Simulation summary

When rhombohedral NaInO2 (space group #160) is calculated with r²SCAN, the heat of formation is -1.9 eV atom⁻¹.

When monoclinic GaAlS2Se (space group #8) is calculated with HSE, the computed VBM–CBM gap is 3.0 eV.